Simulation summary

compound; symmetry; system; functional; remark; surface energy [J m-2]
(110) VO4BFH surface; P-1; -; r²SCAN+U+rVV10; perhaps lowered by a distortion; 0.24
(010) TaCoSr2O6 surface; Cm; -; r²SCAN; -; 1.15
Y3Hf5N9; Cm; (20-1) surface; r²SCAN; -; 1.69
Rh2GeSb; Pmc21; (010) surface; r²SCAN; -; 1.45
Sr4IrO6; R-3c; (11-20) surface; r²SCAN; -; 0.90
(001) Sc5CdLu5SiO18 surface; Pc; -; r²SCAN; may be polar; 1.06
(20-1) Zr5Sr2N8 surface; Cm; -; r²SCAN; may be polar; 0.99
Li2BeSiO4 (lithium beryllium silicate); I-42m; (110) slab; r²SCAN+rVV10; -; 1.35
Ni12Cu2Al13Ge2; P-3m1; (0001) surface, no spin; r²SCAN; -; 0.79
(211) Cu3Se surface; I-43d; -; r²SCAN; perhaps lowered by a distortion; 0.26
(110) RhNiMg2As2 surface; P-4m2; without spin polarization; r²SCAN; -; 0.62
(111) LuK3F6 surface; Ia-3; -; r²SCAN+rVV10; -; 0.38